Task: estimate the HSE06 hybrid DFT result for the (11-20) surface of UPt (space group R-3m) (4.3 Å film).
Answer: E_vac − E_F 3.90 eV

Measurements on undoped MgSe (zinc blende, F-43m) find a band gap of 4.05 eV (300 K).
Task: estimate the B3LYP result for Ca_Mg in zinc blende MgSe (space group #216) (sublattice concentration 1/27).
Answer: computed largest energy gap near the Fermi level 4.102 eV and computed occupied-unoccupied gap 4.102 eV

Q: What does r2SCAN meta-GGA give for the (100) surface of BaZnAl3 (space group I-4m2) (13.4 Å film) (remark: doubtful: the k-mesh, or the interpolation on it, may be too coarse)?
A: The density of electronic states g(E) within roughly 0.2 eV on either side of the Fermi level is 0.425 states/eV per atom.

Q: What does r2SCAN meta-GGA give for a (001)-oriented surface of AlGa5Mg6 (space group #71) (t_film = 6.4 Å)?
A: The E_vac − E_F is 3.72 eV.

Q: What does DFT (PBEsol) give for the (110) surface of TlCuZrSe3 (space group Cmcm) (11.0 Å film)?
A: The computed energy gap is 0.72 eV.

Q: What does DFT (PBEsol) give for the (001) surface of SrPdIn (space group Pnma) (12.7 Å film)?
A: The E_vac − E_F is 2.70 eV.

Task: estimate the r²SCAN+D3(BJ) result for a sheet of Sb2SSeI2 (space group Pm) (1 layer).
Answer: computed energy gap 1.75 eV

Task: estimate the r2SCAN meta-GGA result for InLaRu (space group #189).
Answer: density of electronic states g(E) within roughly 0.2 eV on either side of the Fermi level 0.689 states/eV per atom

Task: estimate the DFT-LDA result for a (001)-oriented surface of Co4Sn6Y (space group #121) (t_film = 4.6 Å) (remark: doubtful: it includes the strain energy of another functional's geometry).
Answer: surface formation energy 1.39 J/m2

Task: estimate the r2SCAN meta-GGA result for V_Se^0 (site 3 of 6) in a sheet of ordered InSe0.75S0.25 (vs. pure elements, 32 atoms/cell).
Answer: E_f 2.49 eV

Q: What does DFT-LDA give for CaIr4Zn8 (space group I4/mmm)?
A: The density of electronic states g(E) within roughly 0.4 eV on either side of the Fermi level is 0.386 states/eV per atom.

Task: estimate the r2SCAN meta-GGA result for a (101)-oriented surface of AuNi2Sn (space group #139) (t_film = 13.2 Å).
Answer: mean nearest-neighbour distance 2.627 Å, vertical distance between the film's topmost and bottommost nuclei 11.51 Å and shortest interatomic distance 2.549 Å

Q: What does r²SCAN+D3(BJ)-ATM give for N6VW5 (space group #187)?
A: The density of electronic states g(E) within roughly 0.4 eV on either side of the Fermi level is 0.478 states/eV per atom.

Task: estimate the WC result for O_N (next to 6 Sc) in AlN7Sc6 (space group #148) (sublattice concentration 1/14) (remark: doubtful: it includes the strain energy of another functional's geometry).
Answer: substitution energy -3.04 eV

Q: What does rev-vdW-DF2 give for a sheet of CdCl2 (space group R-3m) (5 layers)?
A: The CBM effective mass is 0.36 m0.

Task: estimate the optB88-vdW result for Mg3HfAu4 (space group P4/mmm).
Answer: density of electronic states g(E) within roughly 0.4 eV on either side of the Fermi level 0.467 states/eV per atom